In2CrO3 (space group P-1) | r2SCAN+U | site magnetic moment (max.): 2.43 μ_B | spontaneous magnetization: 0.00 T | magnitude of the spin polarization at the Fermi level: 0.00 % | energy by which FM order is favored over the best competing order: -35 meV per magnetic atom
CoZn2Si (space group P21) | DFT (r2SCAN) | density: 7.36 g/cc | energy above the lowest-energy combination of other phases: 40 meV per atom | D(E_F): 0.20 per eV per atom
BiRuTcO6 (space group R3) | DFT (r2SCAN) | site magnetic moment (max.): 1.29 μ_B | spontaneous magnetization: 0.00 T
tetragonal SiTeSe (space group I41/acd, #142) | r2SCAN+rVV10 | total magnetic moment per atom: 0.00 μB per atom
orthorhombic HoRuB2 (space group Pnma, #62) | DFT (r2SCAN) | mean atomic volume: 12.2 Å^3/atom
triclinic Rb2SrBeH6 (space group P1, #1) | DFT (r2SCAN) | total magnetic moment per atom: 0.00 μB per atom
tetragonal Si3As16 (space group I-42d, #122) | hybrid DFT (HSE06) | calculated direct band gap: 2.60 eV
monoclinic Th4ScCoPd14 (space group C2/m, #12) | DFT (r2SCAN) (remark: the magnetic order is undecided) | site magnetic moment (max.): 1.13 μ_B | spontaneous magnetization: 0.02 T | magnitude of the spin polarization at the Fermi level: 35 % | energy by which FM order is favored over the best competing order: 0.0 meV per magnetic atom
BiNi2MoO4NF2 (space group Cm) | r2SCAN+rVV10 | calculated band-gap energy: 1.43 eV
monoclinic Y2V3Ni (space group C2, #5), non-spin-polarized | DFT (r2SCAN) | density: 6.05 g/cc | E_coh: 4.31 eV per atom | D(E_F): 1.16 per eV per atom
orthorhombic copper metasilicate (space group Pbam, #55) | r2SCAN+U | density: 4.04 g/cc
orthorhombic Na2LiMnAs2(010) (space group Ibam, #72) | DFT (r2SCAN) | work function Φ: 2.69 eV